DFT results

A Ca-on-Ag substitution (Ca_Ag) in orthorhombic AgCu₂PS₄ [Pmn2₁] (1 in 4) was studied in HSE06 (remark: doubtful: it includes the strain energy of another functional's geometry), where its energy of substitution equals -1.8 eV. A neutral Zr vacancy (14-fold site) in Zr2Ga [P63/mmc] (36-atom cell, Ga-rich) was studied in r2SCAN+SOC (remark: doubtful: it includes the strain energy of another functional's geometry), where its E_form equals 0.4 eV. Ni substituting for Al (6-fold site) in Al2SiO5 [Pnnm] (1 in 8) was studied in AM05, where its total spin magnetic moment of the cell equals 1 μ_B and its largest atomic spin magnetic moment equals 0.754 μ_B. Within SOGGA11, hexagonal Ni₃InSn₅ [P6/mmm] is found to have an average DOS within approximately ±0.4 eV of the Fermi level of 0.590 states/eV per atom. the (110) orthorhombic Ta₂CN surface [Cmc2₁] (4.1 Å film) was studied in HISS, where its WF equals 2.9 eV. A (100) slab of Ta₄Co₅ (about 12 Å thick ({110} on the underlying cubic axes)) was studied in HSE06, where its WF equals 3.8 eV. the (010) orthorhombic NbRhNi surface [Amm2] (5.4 Å film) was studied in HSEsol (remark: doubtful: the cell's symmetry or starting geometry may have kept it from a lower structure), where its WF equals 4.5 eV. An Ag-on-Cu substitution (Ag_Cu) (7-fold site) in rhombohedral Sc₃Cu₇Zn₂ [R3̄m] (4.76% Ag) was studied in r2SCAN+D3(BJ), where its average DOS within approximately ±0.4 eV of the Fermi level equals 0.617 states/eV per atom. Within rVV10, a neutral interstitial H atom (Hᵢ) in monoclinic La₄As₂SbBi [P2/m] (32-atom cell) (remark: doubtful: the average over energy may be far from the value at the Fermi level itself, and can even change the other way) is found to have an average DOS within approximately ±0.4 eV of the Fermi level of 0.376 states/eV per atom. hexagonal MgNiGa [P6̄2m] was studied in HSE06, where its computed bandgap equals 0.0 eV. Within GFN1-xTB (tight binding), P substituting for Se (site 2 of 2) in TaW4S8Se2 [P1] (1 in 4) (remark: doubtful: the average over energy may be far from the value at the Fermi level itself, and can even change the other way) is found to have an average DOS within approximately ±0.4 eV of the Fermi level of 0.364 states/eV per atom. The (110) surface of TiS [I41md] (11.3 Å film) was studied in HSE06 (remark: doubtful: it includes the strain energy of another functional's geometry), where its E_surf equals 1.6 J/m^2. Within r2SCAN, the (100) orthorhombic Zr₂CSi surface [Pmn2₁] (8.0 Å film) (remark: doubtful: it includes the strain energy of another functional's geometry) is found to have an E_surf of 1.5 J/m^2. triclinic GeSn₂C₃ [P1] was studied in r2SCAN, where its mean atomic volume equals 19 A^3/atom. Within HSE12s, cubic MnCu₃N [Pm3̄m] is found to have a computed bandgap of 0.0 eV. Within PBEsol, the (010) alpha-ruthenium tetraphosphide surface [P2₁/c] (7.0 Å film) is found to have an E_surf of 2.0 J/m^2.